Calculated properties

Task: estimate the DFT (LDA) result for wurtzite Al0.83Sc0.17N alloyed with Gd at 4.17% of the cation sites (σ = 0, single SQS configuration, Al38Sc8Gd2N48) (remark: the same calculation in r2SCAN+rVV10 missed its lab check).
Answer: k_t^2 14.1 %

Q: What does DFT-r2SCAN give for a Zn atom (bonded to 3 O; to 4 O without the defect; 2.37 Å from the defect) at an O vacancy holding two H (charge 0; as two H on metals; the missing O was bonded to 2 In and 2 Zn; nearest metals Zn at 1.9 Å, In at 2.2 Å, Zn at 2.5 Å, In at 2.5 Å and Zn at 3.0 Å) in amorphous In-Ga-Zn oxide (In:Ga:Zn = 3:1:1) (remark: such values missed their lab check; a learned potential made the glass)?
A: The ⁶⁷Zn quadrupolar coupling constant C_Q is 51.1 MHz and the EFG asymmetry parameter η is 0.28.

Task: estimate the DFT-r2SCAN result for a native Al interstitial in Al3Y (P6_3/mmc) (remark: another form has nearly the same energy).
Answer: defect relaxation volume (288-site supercell) 26.5 Å^3 and shortest defect–Al distance 2.41 Å

Q: What does optB88-vdW//rev-vdW-DF2 give for the reaction between adsorbed cyclopentadienyl and an adsorbed oxygen atom on molybdenum (110) giving cyclo[CCHCHCHCH] and OH (both adsorbed) (remark: not checked against measurements)?
A: The ΔE_r (each adsorbed species calculated separately) is 0.82 eV.